With r2SCAN+rVV10, we obtain for the band of the antisymmetric Mo-Cl stretch of Cl bonded to Mo (one mode per cell) at the reacting site after the step O-MoCl4* + NH3 → O-MoCl3(NH2)* + HCl (earlier: MoCl5 binds at O-H and loses Cl as HCl) on alpha-cristobalite SiO2 (101) surface carrying 4.9 × 10¹⁴ single silanols/cm² (1.6 nm² cell) (remark: the product may have lower forms) a mean length of the stretching bonds of 2.279 Å and a Cartesian force constant between the bond's two atoms (along the bond) of 12.7 eV/Å².
With rev-vdW-DF2, we obtain for the band of the symmetric Si-H stretch of SiH3 bonded to Ge (one mode per cell) at the reacting site after the step SiH3Cl(g) → SiH3* + Cl* (at neighbouring atoms of two dimers in one row (bare Ge and bare Ge)) on otherwise H-covered Si(001)-2×1 (2.4 nm² cell) (remark: the product may have lower forms) a mean length of the stretching bonds of 1.496 Å.